Calculated properties

Within DFT-r2SCAN, hexagonal Pt3CrSi2 (No. 189) is found to have an energy of formation of -0.64 eV per atom.
tetragonal OsCs3O4 (No. 139) was studied in DFT-r2SCAN, where its energy of formation equals -1.51 eV per atom.
monoclinic Ti2O6Te (No. 4) was studied in r²SCAN+rVV10, where its net moment equals 0.00 μB per atom.
tetragonal V3Al2GaO12 (No. 82) was studied in DFT-HSE06, where its density equals 2.07 g/cm³ and its energy above competing phases equals 1 meV/atom.
orthorhombic Al4ZnFeMn9B10 (No. 38) (double counting: fixed, bands: r2scan, kelvin: 600) was studied in r²SCAN+DMFT at 600 K with a fixed double counting, paramagnetic, where its paramagnet's gap by DMFT equals 0.0 eV, its paramagnet's largest lasting local moment along one axis by DMFT equals 0.67 μB and its largest instantaneous local moment along one axis by DMFT equals 1.82 μB.
HfTiC2 (R-3m) was studied in DFT-r2SCAN, where its density equals 9.17 g/cm³, its energy above competing phases equals 47 meV/atom, its cohesive energy equals 7.55 eV/atom and its states at Fermi level equals 0.12 per eV per atom.
α-Al2O3 (R-3c) was studied in r²SCAN+rVV10, where its net moment equals 0.00 μB per atom.
La5YGe4 (I-4) was studied in DFT-r2SCAN, where its net moment equals 0.00 μB per atom.
orthorhombic CPN3 (No. 19) was studied in r²SCAN+rVV10, where its volume equals 10.6 Å³ per atom.
monoclinic VCrF8 (No. 3) was studied in r²SCAN+U+rVV10, where its calculated band gap equals 1.35 eV.
Within r²SCAN+U, SrFeSiO4 (Pnma) is found to have a volume of 13.6 Å³ per atom.
Within DFT-r2SCAN, monoclinic Ta5N3 (No. 8) is found to have a net moment of 0.00 μB per atom.